Simulation summary

Crystal; Method; Remark; Atomic exchange rate per path, adatom with surface atom, at 25 °C [s⁻¹]; Atomic exchange rate per path, adatom with surface atom, at 100 °C [s⁻¹]; Atomic exchange rate per path, adatom with surface atom, at 250 °C [s⁻¹]; Atomic exchange rate per path, adatom with surface atom, at 400 °C [s⁻¹]
a single Co adatom on Cu(111) with Co in a quarter of its top layer; transition-state theory on PBEsol; "not checked against measurements; the added element's arrangement is assumed; the prefactor is assumed, and may be tenfold off"; 1.1e-11; 5.2e-07; 0.11; 100